Calculated properties

| formula | symmetry | functional | plasma frequency ωp of the free electrons [eV] |
|---|---|---|---|
| AgSb2As | P4mm | r2SCAN, from the optical spectrum | 6.37 |